When the O(i)–Hf(Y) center in cubic yttria (most stable configuration of each charge state) is calculated with r²SCAN (remark: not checked against measurements), the minimum principal component of the elastic dipole tensor, charge state -1, Fermi level at the valence band maximum (positive for expansion) is -3.3 eV, the elastic dipole P_mid (intermediate eigenvalue, positive for outward expansion of the crystal), charge -1, EF = VBM is 0.3 eV and the elastic dipole tensor, max. principal value (q = -1, EF at VBM, > 0 for expansion) is 2.6 eV.
When Al on Hf's site next to Nb on Hf's site in monoclinic HfO2 in P21/c (in its lowest form at each charge) is calculated with r²SCAN (remark: the supercell may bias an open shell's anisotropy; not checked against measurements), the minimum principal component of the elastic dipole tensor, charge state -1, Fermi level at the valence band maximum (positive for expansion) is -19.5 eV, the elastic dipole P_mid (intermediate eigenvalue, positive for outward expansion of the crystal), charge -1, EF = VBM is -4.3 eV and the elastic dipole tensor, max. principal value (q = -1, EF at VBM, > 0 for expansion) is -1.6 eV.